With hybrid DFT (HSE06), we obtain for Mg2TaN3 (space group C2/m) a computed band gap of 2.15 eV.
With DFT (r2SCAN), we obtain for orthorhombic Ti2TaRh5 (space group Pbam) a computed band gap of 0.00 eV.
With DFT (r2SCAN), we obtain for monoclinic PbCuAs2O7 (space group P21/c) a computed band gap of 1.77 eV.
Calculations on tetragonal CaCu2SnS4 (space group I-42m) with hybrid DFT (HSE06) yield a computed band gap of 1.86 eV.
Calculations on NbCl4 (space group C2/m) with hybrid DFT (HSE06) yield a computed band gap of 2.02 eV.
With hybrid DFT (HSE06), we obtain for triclinic C17H14O (space group P-1) a computed band gap of 2.68 eV.
With hybrid DFT (HSE06), we obtain for monoclinic Ag2Zn2TeO6 (space group C2/m) a computed band gap of 2.13 eV.
Calculations on Ni3MnSe8 (space group R-3m) with r²SCAN+rVV10 yield a computed band gap of 0.00 eV.